formula, space group, case, lab value, functional, remark, result
Ba₃GeO, #221, in the unit cell of Ba₃SnO, -, r2SCAN meta-GGA, -, mean nearest-neighbour distance 2.959 Å; average of the 12 shortest interatomic distances from the Ge site 3.864 Å
V3Mn4Ge, R-3m, -, -, r2SCAN meta-GGA, doubtful, volume 13.6 Å3/atom
xenon, #229, -, -, r²SCAN+D4, -, volume 63.4 Å3/atom
InGa₄N₅, #8, -, -, MACE-MPA-0 (machine-learned potential), without LO-TO splitting, highest Γ-point phonon frequency 662 1/cm
Ta₄AlGa, #65, -, -, DFT (PBEsol), -, reflectance R at λ = 589 nm 53.61 %; 589 nm refractive index 3.654; 193 nm refractive index 1.752; imaginary refractive index (193 nm) 2.493
Ag₂Li₂TiS₄, #121, under uniaxial strain of +1% in the [001] direction, -, PBE0, -, calculated minimum direct energy gap 3.938 eV; optical transition energy (median) 6.690 eV
LiSb₃O₄Br₂, #38, (100) in-plane biaxial strain of +2%, -, r²SCAN+D4+SOC, doubtful: the result may have an error that comes from the set-up or the analysis, conduction-band effective mass 0.64 mₑ
orthorhombic tin selenide, #62, sheared by +1.12% between the [010] and [001] axes, unstrained SnSe (Pnma): band gap = 0.9 eV (approximate), HSE06 hybrid DFT, -, calculated band gap 1.11 eV